When an O atom (bonded to 3 Ga; 3.53 Å from the defect) at interstitial H (charge -1; as a hydroxyl; nearest metals Ga at 2.5 Å, Ga at 2.5 Å, Ga at 2.7 Å, Ga at 2.9 Å and Ga at 3.1 Å) in non-crystalline Ga2O3 is calculated with r2SCAN meta-GGA (remark: such values missed their lab check; a learned potential made the glass; metals trap two of the electrons), the ¹⁷O C_Q is 4.25 MHz and the electric-field-gradient (EFG) asymmetry η is 0.64.

We ran r2SCAN meta-GGA on an O atom (bonded to 2 In and 2 Zn at 2.03 to 2.32 Å) in amorphous In-Ga-Zn oxide (In:Ga:Zn = 2:1:3) (defect-free, quenched sample 6) (remark: such values missed their lab check; a learned potential made the glass) and found that its ¹⁷O C_Q is -2.55 MHz and its electric-field-gradient (EFG) asymmetry η is 0.83.

We ran r2SCAN meta-GGA on an O atom (bonded to 1 Ga and 3 Zn at 1.84 to 2.09 Å) (the higher in coupling of 2 such) in amorphous Ga-Zn-O with Ga:Zn = 1:2 (defect-free, quenched sample 5) (remark: such values missed their lab check; a learned potential made the glass) and found that its ¹⁷O C_Q is -2.69 MHz and its electric-field-gradient (EFG) asymmetry η is 0.44.

We ran LAK on r²SCAN geometries on an O atom (bonded to 1 In, 1 Ga and 1 Zn; 3.40 Å from the defect) at interstitial H (charge +1; as a hydroxyl; nearest metals In at 2.3 Å, In at 2.5 Å, In at 2.6 Å, Zn at 2.7 Å and In at 2.8 Å) in amorphous phase of In-Ga-Zn-O with 3:2:1 cation stoichiometry (remark: such values missed their lab check; a learned potential made the glass) and found that its ¹⁷O C_Q is 4.78 MHz.